Calculated properties

Ta4RhCo [P4/mcc] by DFT (PBEsol) => density of states within about 0.4 eV of the Fermi level 0.854 states/eV per atom, shear modulus (Hill average) 81.14 GPa, Young's modulus (Hill average) 218.9 GPa, elastic constant C11 360.4 GPa, elastic constant C12 207.3 GPa, elastic constant C13 153.9 GPa
δ-molybdenum mononitride [#186], point defect Ir_Mo (site 1 of 2), with 4.17% iridium by DFT (r2SCAN) => density of states within about 0.4 eV of the Fermi level 0.349 states/eV per atom